DFT results

r²SCAN run on cubic PaCo2Al intermetallic (space group #225) finished: ρ = 9.77 g/cc, formation energy with respect to competing phases = 105 meV per atom, cohesive energy per atom = 5.11 eV per atom, electronic DOS g(E_F) = 0.37 per eV per atom
r²SCAN run on tetragonal La5Tl3 intermetallic (space group #140), (101) slab finished: ΔE_ads of undissociated CH4 at the r²SCAN level = -0.19 eV
r2SCAN+rVV10 run on orthorhombic nickel iridium silicide NiIrSi2 (space group #31) finished: V/N = 13.2 Å³/atom
r²SCAN run on Re7CN2 (space group P-6m2) finished: bulk modulus = 419 GPa
r²SCAN run on orthorhombic RhCdSn intermetallic (space group #38), (001) slab finished: H adsorption energy (r2SCAN) = -0.16 eV, S adsorption energy (r2SCAN) = -1.01 eV, r2SCAN adsorption energy of H relative to that of S = 0.85 eV
r2SCAN+U+rVV10 run on CsMoTcO7 (space group Cmc21), (010) surface finished: surface energy γ = 0.22 J m-2
r²SCAN run on Tb2FeSe4 (space group Pnma) (remark: 4f moments left out) finished: total magnetic moment per atom = 0.00 μB per atom
r²SCAN run on LaYCu4 (space group Immm) finished: formation enthalpy = -0.21 eV per atom
r²SCAN run on trigonal Al3 Cs1 F18 Si2 (space group #156) finished: formation enthalpy = -3.57 eV per atom
r²SCAN run on MnNi12Ga2Sb (space group I4/mmm) finished: modulus of elasticity in shear = 89 GPa, modulus of elasticity in tension = 232 GPa
r²SCAN run on PrSi2 (space group I41/amd), (110) surface finished: surface energy γ = 0.75 J m-2
a learned potential, on slabs that it relaxed and DFT didn't run on Mg6B14O26(SO4) (space group F23) finished: area-weighted surface energy of the Wulff shape (MLIP-relaxed slabs, no DFT relaxation) = 1.29 J m-2, Wulff area fraction of the main facet family from slabs relaxed with a machine-learning potential but not with DFT = 81 %, flatness of the Wulff construction from slabs optimized with a machine-learned interatomic potential and not with DFT = 1, elongation of the equilibrium crystal shape from slabs relaxed with a machine-learned potential rather than DFT = 1, equilibrium morphology sphericity (slabs optimised by ML potential, not by DFT) = 0.94
r2SCAN+U run on trigonal nickel aluminum oxide Ni6Al2O9 (space group #162) finished: bulk modulus = 195 GPa
HSE run on tetragonal Li1 Mg1 O4 Sb1 (space group #82) finished: calculated E_g = 4.43 eV
r2SCAN+rVV10 run on monoclinic Bi1 F13 O3 Zn7 (space group #4) finished: calculated E_g = 0.78 eV
r2SCAN+rVV10 run on rhombohedral Li2 Mg1 Sb1 Se4 Tl1 (space group #160) finished: total magnetic moment per atom = 0.00 μB per atom